First-principles data

Crystal	System	Theory	Remark	Reaction energy (each species adsorbed separately) [eV]
surface reaction CH<sub>3</sub>CHCH<sub>2</sub>_ads → CH<sub>3</sub>CHCH_ads + H_ads on RuAl(110), Al/Ru termination	-	optB88-vdW//rev-vdW-DF2	not checked against measurements	-0.17
the reaction HCOOH* + F* → HCOO* + HF* on Ir(211) precovered with 12.8 F per nm²	1.09 nm² cell	rev-vdW-DF2	not checked against measurements; the layer rearranges into a higher form than its reference, and a lower one may exist; an adsorbed state may be short-lived	0.24
O transfer from adsorbed HCHO to the surface, leaving adsorbed CH<sub>2</sub>, on Rh(111) already bearing 1.9 MeCp ligands per square nanometer	1.57 nm² of surface per periodic cell	optB88-vdW//rev-vdW-DF2	not checked against measurements	-0.16
reaction Al(N(CH3)2)3* + ZrCp2Cl2* → Al(N(CH3)2)3Cl* + ZrCp2Cl* on Al-terminated D023-ZrAl3(110)	-	RPBE//rev-vdW-DF2	this method puts whole depositions too far uphill	0.32